{"compound": "antipolar o-ZrO2 (Pbca) with 6.25% Sc cation substitution compensated by 1.56% vacancies on the O sublattice", "system": "in-plane lattice fixed to the polar phase's (001) plane at -2% biaxial strain, most stable orientation of this phase, one Zr30Sc2O63 special quasirandom structure", "method": "HSE06 on r²SCAN+rVV10 geometries", "remark": "not checked against measurements", "computed band gap (counting any defect levels) [eV]": 5.00}
{"compound": "zinc-blende SiGe", "system": "C-for-Si substitution adjacent to a Si vacancy, an ordered alloy, charge -1, spin 1/2, about Cs symmetry, nucleus: Ge with 3 Si at 2.42 to 2.45 Å, 3.38 Å from the atom with the most spin", "method": "HSE06", "remark": "the ground state is unsure; may be spin-contaminated; rough, as it's sensitive to the k-mesh; the isotropic part lacks core polarization", "principal ⁷³Ge hyperfine value (smallest in size) [MHz]": -139, "principal ⁷³Ge hyperfine value (middle in size) [MHz]": -139, "principal ⁷³Ge hyperfine value (largest in size) [MHz]": -153}
{"compound": "neutral Ca atom interacting with a neutral Cs atom in vacuum", "system": "lowest-energy state found, zero impact parameter, as a function of c.m. collision energy", "method": "scalar-relativistic MP2", "remark": "not checked against measurements", "distance of closest approach (at 3000 eV) [Å]": 0.4211}
{"compound": "hydroxylated (-111) surface of monoclinic HfO2 with 2.3 terminal and 2.3 bridging OH groups per nm²", "system": "F atom (in C2F3O2; bonded to C; one of 3 alike) of the adsorbed product of the step OH* + CF3COOH → O2CCF3* + H2O, areal coverage of 0.76 per square nanometer", "method": "PBEsol ΔSCF on r²SCAN+rVV10 geometries", "remark": "its lab check passed, but had no case like this; the product may have lower forms", "core-level F 1s binding energy (from the vacuum level of the adsorbate-free surface, calibrated to one measured line) [eV]": 693.38}
{"compound": "beta-trisilicon tetranitride", "system": "Si vacancy, charge 0, spin 1, about Cs symmetry, nucleus: Si with 4 N at 1.73 to 1.74 Å, 4.38 Å from the atom with the most spin, mean of 2 alike", "method": "DD-PBE0 on HSE06 geometries", "net spin on the atom (in its Voronoi cell) [electrons]": 0.002}
{"compound": "(001) surface of CuCl2", "system": "top Cu atom (originally bonded to 4 Cl) carrying 1 TMEDA (TMEDA = tetramethylethylenediamine), in-plane supercell area: 1.67 nm2", "method": "r²SCAN+rVV10", "remark": "a lower magnetic state may exist; a state may be metastable", "Bader charge of the Cu atom [e]": 1.00, "total Bader charge of the ligands [e]": 0.40, "outward displacement of the Cu atom [Å]": 2.63, "length of the Cu atom's shortest bond to the surface [Å]": 2.31, "number of the Cu atom's remaining bonds to the surface": 3}
{"compound": "alpha-aluminum(III) oxide", "system": "P-for-O substitution, total magnetic moment 1 μB for q = +4 and 0 μB for q = +3", "method": "r²SCAN", "remark": "it has rearranged away from the named sites; an unsure charge correction; such barriers missed their lab check, and real ones can be far lower", "Marcus capture barrier (electron capture at charge +4) [eV]": 1.55, "classical capture barrier from the configuration-coordinate curves (hole capture at charge +3) [eV]": 0.08, "Marcus capture barrier (hole capture at charge +3) [eV]": 0.05}
{"compound": "TaBr5* + SiI3* -> TaBr4* + SiBrI3* on Si-terminated TaSi2 (10-12)", "method": "harmonic transition-state theory on optB88-vdW//rev-vdW-DF2", "remark": "the same calculation in rev-vdW-DF2 missed its lab check on barriers; the barrier may be far too high, as the path may not begin at the reactant's lowest pose; only an estimate, as no saddle converged", "log10 of the forward rate constant in s⁻¹ (200 °C, per site at unit coverages)": 1.7, "log10 of the forward rate constant in s⁻¹ (300 °C, per site at unit coverages)": 3.6, "log10 of the forward rate constant in s⁻¹ (400 °C, per site at unit coverages)": 5.0, "log10 of the backward rate constant in s⁻¹ (300 °C, per site at unit coverages)": 8.7}
{"compound": "amorphous SiOCN with 11% H (modelled as Si40O40N18C10H14)", "system": "reaction Si-O + H2 → Si-H + H-O of one molecule with one Si-O bond, at one 1.67 Å bond picked for a low transition state, with the attacked Si bonded to 3 O and 1 C, and the leaving O to 2 Si at an angle of 158° to the bond", "method": "rev-vdW-DF2 on r²SCAN+rVV10 geometries", "remark": "not checked against measurements; the glass is a bond-switching model", "energy of the molecule beside the bond before it reacts (relative to the free gas and the empty glass) [eV]": -0.13}
{"compound": "gas-phase reaction SiH2(CH3)2 → Si(CH3)2 + H2", "method": "PBE0-D3(BJ)", "remark": "the same calculation in ωB97M-V missed its lab check on main-group barriers", "activation enthalpy at 298 K (one step) [kJ/mol]": 262.6, "activation entropy at 298 K and 1 bar (one step) [J/(mol K)]": 6}
{"compound": "epsilon-zirconium(II) hydride", "method": "RPBE//rev-vdW-DF2", "remark": "not checked against measurements", "harmonic enthalpy of formation at 298 K (from solid Zr and H2 gas at 1 bar) [eV/atom]": -0.452}
{"compound": "α-cristobalite SiO2(101) with 4.9 single silanols per nm²", "system": "C atom (in C4H15HfN2O3Si; bonded to 3 H and N; C-N 1.47 Å; one of 3 alike) of the adsorbed product of the step Hf-O-H* + SiH(NMe2)3 → Hf-O-SiH(NMe2)2* + HNMe2 (earlier: HfCl4 binds at O-H and loses Cl as HCl, then H2O replaces the grafted group's Cl with OH, releasing HCl (three times)), coverage 0.61 per nm²", "method": "HSE06 ΔSCF on r²SCAN+rVV10 geometries", "remark": "its lab check passed, but had no case like this; the product may have lower forms", "core-level C 1s binding energy (from the vacuum level of the adsorbate-free surface, calibrated to one measured line) [eV]": 291.79}